DFT results

With vdW-DF3-opt2, we obtain for the (100) surface plane of Zn6S5Te in C2, no. 5 (17.4-Å-thick slab) (remark: doubtful: it includes the strain energy of another functional's geometry) a γ_surf of 0.60 J/m².

With DFT-PBEsol, we obtain for the (010) surface plane of Cs2GeSeTe in P2_1/m, no. 11 (8.8-Å-thick slab) an ionization energy of 3.18 eV.